Computed values

Calculations on MgN$_{2}$W (P6$_{3}$/mmc) (-1% equibiaxial strain in (0001)) with HSE06 yield a volume of 9.4 A^3/atom. Calculations on BGa$_{3}$P$_{4}$ (P$\bar{4}$m2) (chemically ordered, Pmm2) with r²SCAN yield a volume of 17.9 A^3/atom. Calculations on CaCu$_{2}$Se$_{4}$ (I4$_{1}$/a) (1 GPa) with MACE-MPA-0 (machine-learned potential) yield a volume of 22.9 A^3/atom. Calculations on lanthanum diantimonide (Cmmm) with SevenNet-l3i5 (machine-learned potential) yield a volume of 29.7 A^3/atom. With PET-OMat-S (machine-learned potential), we obtain for Mo$_{3}$NiRh$_{2}$ (P$\bar{6}$m2) a volume of 14.4 A^3/atom. Calculations on AsMo$_{2}$Ni (P2$_{1}$/m) with r²SCAN yield a volume of 14.1 A^3/atom. With PBEsol, we obtain for MnPSr (P4/nmm) (4.5 GPa) a volume of 19.5 A^3/atom. Calculations on Ag$_{2}$La$_{4}$MgZn (R$\bar{3}$m) with r²SCAN yield a volume of 28.3 A^3/atom. Calculations on Nb$_{3}$Ru$_{5}$Ti$_{2}$ (P4/mmm) (2.5 GPa) with PET-MAD-S 1.6 (machine-learned potential) yield a volume of 15.2 A^3/atom. With HSE06, we obtain for Ba4Hg2AsP3 (P1) (P1 order with 44% unlike pairs) a volume of 31.1 A^3/atom. With PET-OMat-S (machine-learned potential), we obtain for Rb₂LiAuH₆ (I4/mmm) (ε_[100] = -0.5%, uniaxial) a volume of 16.6 A^3/atom. Calculations on Cd$_{3}$HgSTe$_{3}$ (R3m) with MACE-MPA-0 (machine-learned potential) yield a volume of 27.1 A^3/atom.